When Na2CaGeCl6 (R3) is calculated with r2SCAN+rVV10, the in-plane electron effective mass m*$_{ab}$ is 3.0 mₑ and the electron effective mass m$_e$* along the c direction is 1.8 mₑ.

We ran r2SCAN+rVV10 on Ba1 Cu1 Sb1 Se3 (P2$_1$/m) and found that its electron effective mass for density of states calculations is 0.68 mₑ, its 300 K effective density of conduction-band states N$_C$ is 1.4e+19 cm⁻³, its gap to the next-higher conduction band is 0.40 eV, its effective mass of holes is 1.4 mₑ, its DOS effective mass m*$_{DOS}$ (holes) is 4.3 mₑ and its N$_V$ (300 K) is 2.3e+20 cm⁻³.

We ran r2SCAN+rVV10 on Pb1 Se1 (Cmcm) and found that its band gap pressure coefficient is -42.5 meV/GPa, its calculated ∂E$_g$/∂(ln V) is 1.52 eV, its calculated logarithmic volume derivative of the minimum direct bandgap is 1.47 eV and its B is 35.8 GPa. Measurements on Pb1 Se1 (Fm-3m) find a pressure slope of the gap of -80 meV/GPa and a bulk modulus of 48.5 GPa.

We ran r2SCAN+rVV10 on As1 Ba1 Mg1 P1 Sr1 (Cmc2$_1$) and found that its nearest-neighbour bond length d(Mg–As) is 2.67 Å, its nearest-neighbour bond length d(Mg–P) is 2.71 Å, its nearest-neighbour bond length d(Sr–As) is 3.05 Å and its nearest-neighbour bond length d(Ba–As) is 3.26 Å.

When allochalcoselite (PbCu$_6$O$_2$(SeO$_3$)$_2$Cl$_5$) is calculated with DFT-HSE06, the calculated minimum direct energy gap is 2.44 eV and the calculated E$_{gap}$ with SO coupling is 2.33 eV.

We ran DFT-r2SCAN on Zr4Zn2N (Fd-3m) and found that its Zr 4d PDOS at E$_F$ (states/eV/Zr atom) is 1.10, its Zn 3d PDOS at E$_F$ (states/eV/Zn atom) is 0.025 and its N 2p PDOS at E$_F$ (states/eV/N atom) is 0.081.

When Al16 Rh7 Zr6 (Fm$\bar{3}$m) is calculated with DFT-r2SCAN, the B is 153 GPa.

We ran DFT-r2SCAN on C4 Nb2 Ti3 (C2/m) and found that its lightness in the CIE L*a*b* color space is 76, its a* is 0.00, its b* (CIELAB color) is 4 and its CIELAB chroma C* is 4.

When Cr4Rh3Ir2 (C2/m) is calculated with DFT-r2SCAN, the atomic volume is 13.6 A^3/atom.

When C$_4$H$_{14}$MnN$_8$O$_6$ (P$\bar{1}$) is calculated with r2SCAN+rVV10, the mean Bader basin volume V$_{Bader}$ of Mn is 10.2 Å^3, the mean Bader basin volume V$_{Bader}$ of C is 7.6 Å^3, the mean Bader basin volume V$_{Bader}$ of O is 18.0 Å^3, the mean Bader basin volume V$_{Bader}$ of N is 14.4 Å^3 and the mean Bader basin volume V$_{Bader}$ of H is 2.3 Å^3.

We ran DFT-r2SCAN on Al16 Ir7 Zr6 (Fm$\bar{3}$m) (remark: metallic, and in good metals electrons carry most of the heat) and found that its K/G is 1.76, its longitudinal sound velocity is 5.99 km/s, its transverse sound velocity is 3.40 km/s, its v$_m$ is 3.78 km/s, its Debye temperature (Θ$_D$) is 447 K and its κ$_{min}$ is 1.1 W/m-K.

When TlInCl4 (I41/amd) is calculated with r2SCAN+rVV10, the ΔH$_f$ is -1.32 eV/atom.

When Po4 Ta1 Tl3 (I$\bar{4}$3m) is calculated with r2SCAN+rVV10, the energy separation ΔE to the next valence band is 0.00 eV.

When Y2IrPtC (P4/mmm) is calculated with DFT-r2SCAN, the C$_{abs}$/V of a small sphere in water (400–700 nm) is 20 μm²/μm³ and the C$_{abs}$/V of a small sphere in water (700–1350 nm) is 7.6 μm²/μm³.

When LaTiN2 (P4/nmm) is calculated with DFT-r2SCAN, the interband contribution to ε$_2$ at 3 eV is 4.1 and the interband contribution to ε$_2$ at 5 eV is 7.2.

We ran DFT-HSE06 on As2 Cd1 Ce2 O2 V1 (P$\bar{4}$m2) and found that its calculated E$_g$ (one spin channel) is 2.10 eV.